| compound | symmetry | system | functional | remark | average electron effective mass [m0] | experimental value |
|---|---|---|---|---|---|---|
| SnBi2Te4 | - | sheet | DFT (LDA) | - | 0.09 | - |
| ordered Sc0.5In0.5N | R-3m | - | DFT-PBE | - | 0.73 | - |
| SiO2 | I-4m2 | -0.75% biaxial strain in the (100) plane | DFT-PBEsol | - | 0.64 | SiO2 (amorphous): electron mass 0.5 m_e (film, tunnelling effective mass, thermally grown thin oxide, Fowler-Nordheim tunnelling) |
| PbCaF4 | P4/nmm | - | LAK | - | 0.65 | - |
| Ga2InSc2N5 | Immm | - | DFT (r2SCAN) | - | 0.55 | - |
| MoHfLi2O6 | R3 | - | DFT-PBEsol | doubtful | 1.31 | - |
| HfSi5N8 | Pm | - | DFT-PBE | - | 0.92 | - |
| AlGaInP3 | Imm2 | cell parameters taken from InGaAlAs3 | DFT (LDA) | - | 0.07 | - |